First-principles data

Task: estimate the HSE06 result for La16Ni8O33 (I-4).
Answer: largest sphere-integrated Ni moment magnitude 1.57 Bohr magnetons

Task: estimate the HSE06 result for BaCoO2Br (Cmcm).
Answer: largest sphere-integrated Co moment magnitude 1.73 Bohr magnetons

Q: What does HSE06 give for KSn2VCl8 (P-1)?
A: The largest sphere-integrated V moment magnitude is 1.74 Bohr magnetons.

Q: What does HSE06 give for Ca7CuPt2O12 (C2)?
A: The largest sphere-integrated Cu moment magnitude is 0.71 Bohr magnetons.